Calculated properties

gaseous GaH2(NHtBu), name: (tert-butylamido)dihydridogallium by G0W0@ωB97X-D3(BJ)//ωB97X-D3(BJ) (remark: not checked against measurements) -> electron binding energy of occupied level 14, numbered downward from the highest with degenerate levels taken together 23.9 eV, electron binding energy of occupied level 15, numbered downward from the highest with degenerate levels taken together 25.8 eV, electron binding energy of occupied level 16, numbered downward from the highest with degenerate levels taken together 25.9 eV, electron binding energy of occupied level 17, numbered downward from the highest with degenerate levels taken together 27.4 eV
amorphous In-Ga-Zn-O (In:Ga:Zn = 5:1:6), metal with a share of the trapped electrons at an O vacancy holding one H (charge -1; with two electrons trapped on metals) by HSE06 ΔSCF on r2SCAN geometries (remark: not checked against measurements; a learned potential made the glass; most sites may ionize in a larger cell; some sites aren't minima in HSE06; some sites include a lasting rearrangement of the glass; most sites are probably less stable than at charge +1) -> 1-sigma scatter of the In 3d core-electron binding energy shift (ΔCEBE) across 29 sites where the atom concerned is indium 0.31 eV
rutile SnO2 (P4_2/mnm, #136), Mn dopant on a Sn site (Mn_Sn), 1×10^20 uncharged defects per cm³, each with 3 unpaired electrons by PBEsol (partly with r2SCAN force constants) + T-matrix and Boltzmann transport (remark: the same calculation in r2SCAN missed its lab check; leaves out scattering by the defect's spin or reorientation) -> lattice thermal conductivity perpendicular to the c axis at 300 K 29.2 W m⁻¹ K⁻¹, lattice contribution to the thermal conductivity in the c direction at 300 K 41.2 W m⁻¹ K⁻¹
elementary step W(CH3)6* → W(CH2)(CH3)5* + H* on Si-terminated WSi2(112) (tetragonal phase) at an initial H* coverage of 7.2 nm⁻², supercell area of 1.24 nm² by RPBE//rev-vdW-DF2 (remark: any barrier to entering the layer is left out; only an estimate, as no saddle converged) -> transition-state energy referenced to the vapor-phase reactant 1.45 eV
heavily doped InGaZnO4 (R3m) in which 1.4×10²¹ cerium atoms per cm³ replace 11.1% of the zinc atoms, ordered uncharged dopants in a crystal with separate gallium and zinc layers, r2SCAN-optimized lattice of the undoped material, spin-orbit effects ignored by TASK on r2SCAN geometries (remark: not checked against measurements) -> v_doped/v_undoped (band velocity at the Fermi surface, supercell folding corrected) 0.97, spectral weight retained by the unfolded band at EF 90 %, Ce band character at EF 5.2 %, projected weight of the undoped band on the atom to be replaced, at the Fermi surface 0.8 %
Ni(111) (clean surface), Co atom (in C6H5CoO; bonded to 6 C, and to 2 Ni of the surface) of the adsorbed product of the step CoCp(CO)2 → Co(C5H5)(CO)* + CO*, coverage = 1.20/nm2 by PBEsol ΔSCF on r2SCAN+rVV10 geometries (remark: not checked against measurements; the product may have lower forms; about the mean of a spin-split line; less sure for a transition metal in a compound) -> core-level Co 2p3/2 binding-energy shift (relative to Co bonded to 7 C in gaseous CoCp(CO)2, after adding the adsorbate-free surface's work function) -2.49 eV
rhombohedral Bi2Te3 (R-3m), interstitial Mn, with the pure elements as reservoirs by rev-vdW-DF2 with HSE06 band edges (remark: a lower state may be missing; not checked against measurements) -> defect formation energy at mid-gap 0.42 eV, preferred defect charge q with the electron chemical potential at mid-gap 2 e
monoclinic HfO2 (P2_1/c, #14), Nb–vacancy defect pair (Nb_Hf–V_O), charge -3, spin 1, on the O site with 3 Hf at a mean 2.08 Å, about C1 symmetry, nucleus: Hf with 7 O at 2.04 to 2.26 Å, 3.85 Å from the atom with the most spin by HSE (remark: hardly checked against measurements for such a metal; the ground state is unsure; the isotropic part lacks core polarization) -> Hf-177 isotropic HFCC 4.74 MHz, dipolar ¹⁷⁷Hf hyperfine coupling constant T (A∥ = a_iso + 2T) 0.21 MHz
bare Mo(110), band of the symmetric C-H stretch of CH3 bonded to Si (one mode per cell) at the reacting site before the step Cl* + SiMe3* → SiMe3Cl (earlier: SiMe3Cl dissociates at its bond to Cl), 1.1 nm² cell by rev-vdW-DF2 (remark: such values missed their lab check in r2SCAN+rVV10) -> ν̃_harm 2912 cm^-1
clean (10-10)-oriented β-Si3N4 surface, etch step COF2(g) → COF (on 1 N) + F (on 1 Si) (COF2 breaking its C-F bond), cell area 1.32 nm² by rev-vdW-DF2//r2SCAN+rVV10 (remark: not checked against measurements) -> energy of adsorption before reaction (negative = favourable) -0.85 eV, E_rxn (product minus isolated reactants) -1.93 eV
alpha-Al2O3 (R-3c), interstitial Mo, net spin 1 μB at charge +5 and 2 μB at charge +4 by HISS (remark: the same atoms are lower as another defect; an unsure charge correction; such values missed their lab check) -> Eem^vert (e⁻ capture, initial q = +5) 7.41 eV, vertical photoionization energy for hole emission from charge state +5 2.04 eV
amorphous In-Ga-Zn-O (In:Ga:Zn = 2:3:1), Ga atom (bonded to 5 O; 3.67 Å from the defect) at interstitial H (charge -1; as H on metal; nearest metals In at 1.7 Å, In at 3.0 Å, Ga at 3.1 Å, Ga at 3.3 Å and Ga at 3.6 Å) by LAK on r2SCAN geometries (remark: such values missed their lab check; a learned potential made the glass; usually not the lowest form at this charge; the sign means little, as η is near 1) -> ⁷¹Ga C_Q 10.4 MHz
a-Ga-Zn-O (cation ratio Ga:Zn = 2:1), O atom (bonded to 1 Ga and 2 Zn; 2.90 Å from the defect) at interstitial H (charge -1; as a hydroxyl; nearest metals Ga at 2.5 Å, Zn at 2.5 Å, Zn at 2.5 Å, Zn at 2.6 Å and Ga at 2.7 Å) by r²SCAN (remark: such values missed their lab check; a learned potential made the glass; metals trap two of the electrons; includes a lasting rearrangement of the glass) -> C_Q(¹⁷O) 4.08 MHz, electric field gradient asymmetry parameter 0.15
GeO2(110) (rutile, fluorinated, 5.6 terminal + 5.6 bridging F per nm²) after 1:2 replacement of O by F at 0.9 O sites per nm², reaction O(surface) + 2 HF(g) → 2 F(surface) + H2O(g), 1.07 nm² supercell by rev-vdW-DF2//r2SCAN+rVV10 (remark: not checked against measurements; a rebuilt layer, which a real surface needn't reach; sensitive to the slab's thickness) -> coverage-averaged reaction energy, 0 → this coverage 0.09 eV
Al2SbAs (P-4m2), aluminum-site bismuth, an ordered alloy by HSE (remark: spin-orbit coupling matters here, and is left out) -> (+/0) defect level above the top of the valence band 0.58 eV, (+/0) defect level below the bottom of the conduction band 0.76 eV
Si2N2O on Si(001), Si atom (bonded to 2 O at 1.62 to 1.66 Å, 1 N at 1.73 Å and 1 Si at 2.59 Å; 1.3 Å from the defect's centre; 3.3 Å into the amorphous Si2N2O from the interface) at an O vacancy (charge 0; 2.8 Å into the amorphous Si2N2O from the interface) in a stack by PBEsol ΔSCF on HSE06 geometries (remark: atoms' shifts narrowly missed their lab check; one small model of the interface; the frozen core made Si's shifts 12% too large in test molecules; includes this model's interface dipole) -> Si 2p CLS vs. the average BE inside defect-free Si 2.24 eV, initial-state term of the Si 2p XPS chemical shift, measured from the mean peak position within the Si layer of the defect-free model 1.12 eV, final-state contribution to the Si 2p core-level shift relative to the mean line inside defect-free Si 1.12 eV